Calculated properties

We ran r2SCAN on Pt2MgSc2 (space group P4/mbm, tetragonal) and found that its Drude plasma frequency is 4.27 eV, its root-mean-square Fermi velocity is 4.01 ×10⁵ m/s, its product of electrical resistivity ρ and carrier mean free path λ is 12.8 ×10⁻¹⁶ Ω m², its smallest intraband plasma frequency is 3.55 eV, its largest principal plasma frequency is 4.59 eV and its resistivity × MFP along the best axis is 12.0 ×10⁻¹⁶ Ω m².

We ran r2SCAN on Sc4C2As (space group Cmcm, orthorhombic) and found that its cell volume per atom is 16.1 Å3/atom.

We ran r2SCAN+rVV10 on In6I5Cl (space group C2/m) and found that its In–Cl nearest-neighbor distance is 3.11 Å and its In–I nearest-neighbor distance is 3.28 Å.

We ran r2SCAN on YF3 (space group P63cm) and found that its distance to the convex hull is 29 meV atom⁻¹, its crystal binding energy relative to isolated atoms is 6.15 eV/atom and its crystal density is 5.28 g/cm³. Experiment gives YF3 (Pnma) a cohesive energy of 6.14 eV per atom (heats of formation) and a density of 5.069 g/cm³.

When CaTlBrCl2 (space group Cmcm, orthorhombic) is calculated with r2SCAN+rVV10, the m*_DOS (electrons) is 0.54 m_0, the effective conduction band density of states (300 K) is 1e+19 per cm³, the energy separation between the two lowest conduction bands is 0.74 eV, the effective mass of holes is 2.2 m_0, the m_dh* is 2.9 m_0 and the effective density of states in the valence band at 300 K is 1.3e+20 per cm³.

We ran r2SCAN+rVV10 on SrSn2Br6·5H2O (space group C2/c) and found that its electric field gradient V_zz at Sr is 1.45 ×10²¹ V/m², its η of the EFG at Sr is 0.57, its magnitude of the Sr quadrupole coupling constant is 10.7 MHz, its frequency of the uppermost Sr NQR line is 1.74 MHz, its electric field gradient V_zz at Sn is -7.31 ×10²¹ V/m² and its η of the EFG at Sn is 0.37.

When In2RhNiLa6 (space group P-1, triclinic) is calculated with r2SCAN, the electric field gradient V_zz at Ni is -10.2 ×10²¹ V/m², the η of the EFG at Ni is 0.31, the magnitude of the Ni quadrupole coupling constant is 39.9 MHz, the frequency of the uppermost Ni NQR line is 20.3 MHz, the electric field gradient V_zz at Rh is 2.68 ×10²¹ V/m² and the η of the EFG at Rh is 0.32.

When RhRu2Y5 (space group I4/mcm, tetragonal) is calculated with r2SCAN, the Drude plasma frequency is 1.88 eV, the root-mean-square Fermi velocity is 2.48 ×10⁵ m/s, the product of electrical resistivity ρ and carrier mean free path λ is 37.3 ×10⁻¹⁶ Ω m², the smallest intraband plasma frequency is 1.78 eV, the largest principal plasma frequency is 1.92 eV and the resistivity × MFP along the best axis is 36.4 ×10⁻¹⁶ Ω m².

When IrFeMn2 (space group I4/mmm, tetragonal) is calculated with r2SCAN+SOC, the magnetocrystalline anisotropy coefficient is 3.74 MJ/m³ and the magnetocrystalline energy is 0.41 meV per magnetic atom.

We ran r2SCAN on SrLa3Rh (space group P63/mmc) and found that its occupation n_5d per La atom is 2.2, its centroid of the occupied La 5d PDOS (E_F = 0) is -1.32 eV, its occupation n_4f per La atom is 0.1, its centroid of the occupied La 4f PDOS (E_F = 0) is -1.80 eV, its occupation n_4d per Rh atom is 8.3 and its centroid of the occupied Rh 4d PDOS (E_F = 0) is -3.00 eV.

We ran r2SCAN on InCuPd14 (space group Amm2, orthorhombic) and found that its occupation n_4d per Pd atom is 9.3, its centroid of the occupied Pd 4d PDOS (E_F = 0) is -2.52 eV, its occupation n_3d per Cu atom is 9.8, its centroid of the occupied Cu 3d PDOS (E_F = 0) is -2.11 eV, its occupation n_5s per In atom is 1.1 and its centroid of the occupied In 5s PDOS (E_F = 0) is -6.56 eV.

When Al2Fe6Y3 (space group Im-3m, cubic) is calculated with r2SCAN, the Y local moment is -0.17 Bohr magnetons, the Fe local moment is 2.57 Bohr magnetons and the Al local moment is -0.12 Bohr magnetons.

When InLaS3 (space group P21/m, monoclinic) is calculated with r2SCAN+SOC, the r2SCAN E_g w/ SOC is 2.27 eV.

We ran r2SCAN on ScTiGa6 (space group P4/mmm) and found that its unscreened free-carrier plasma energy ħω_p is 5.73 eV, its smallest principal Drude plasma energy ħω_p is 5.57 eV, its lowest-energy plasmon is 14.93 eV, its absorptance averaged over the solar spectrum in the opaque limit is 35 %, its daylight transmittance of a 10 nm film is 14 % and its width of the hyperbolic region is 0.00 eV.

We ran r2SCAN on TlPdGd (space group P-62m, hexagonal) and found that its density of states at the Fermi level is 0.54 per eV per atom.

When AgMg3Cl8 (space group C2/m) is calculated with r2SCAN+rVV10 shifted to the HSE06 gap, the refractive index for 589 nm light polarised at an angle of 32° to the b-axis is 1.38, the 589 nm refractive index along an indicatrix axis inclined at 32° to a is 1.32 and the 589 nm refractive index for polarization 46° off the c-axis is 1.62.

We ran r2SCAN on CuCoHfSc (space group F-43m, cubic) and found that its imaginary part of the dielectric constant due to interband transitions at 3 eV is 9.4 and its imaginary part of the dielectric constant due to interband transitions at 5 eV is 10.

We ran r2SCAN on Fe-57 Mossbauer data on Fe2Mg4LiH13 (space group P63/mmc, hexagonal) and found that its Fe isomer shift relative to α-Fe is -0.07 mm/s, its Mössbauer quadrupole splitting of iron is 0.04 mm/s, its electric field gradient V_zz at Fe is 0.25 ×10²¹ V/m² and its η of the EFG at Fe is 0.00.

We ran r2SCAN on LuY3S4 (space group C2/m) and found that its absorption cross section per unit volume of a small sphere in water from 400 to 700 nm is 69 μm²/μm³ and its absorption cross section per unit volume of a small sphere in water from 700 to 1350 nm is 2.0 μm²/μm³.

When C2H2K2N8O5 (space group Pnna, orthorhombic) is calculated with r2SCAN+rVV10 shifted to the HSE06 gap, the refractive index for 589 nm light polarised parallel to the a-axis is 1.92, the refractive index along the b axis at 589 nm is 1.94 and the refractive index for 589 nm light polarised parallel to the c-axis is 2.06.

When CsIOF4 (space group Pnma, orthorhombic) is calculated with r2SCAN, the K/G is 2.11, the longitudinal wave velocity is 2.32 km s⁻¹, the sound velocity v_T (shear mode) is 1.25 km s⁻¹, the average acoustic velocity is 1.40 km s⁻¹, the Debye temp. is 152 K and the theoretical minimum κ_L is 0.36 W/m-K.

When IrFeSb6 (space group C2/m, monoclinic) is calculated with r2SCAN+rVV10, the Bader volume averaged over Fe sites is 13.6 Å^3, the Bader volume averaged over Ir sites is 22.5 Å^3 and the Bader volume averaged over Sb sites is 26.5 Å^3.

We ran r2SCAN on Au3Sr (space group Pmmm, orthorhombic) and found that its cell volume per atom is 25.0 Å3/atom.

We ran r2SCAN on PtZnSbO6 (space group P-31c, trigonal) (remark: metallic, and in good metals electrons carry most of the heat) and found that its K/G is 2.73, its longitudinal wave velocity is 5.35 km s⁻¹, its sound velocity v_T (shear mode) is 2.66 km s⁻¹, its average acoustic velocity is 2.98 km s⁻¹, its Debye temp. is 396 K and its theoretical minimum κ_L is 1.2 W/m-K.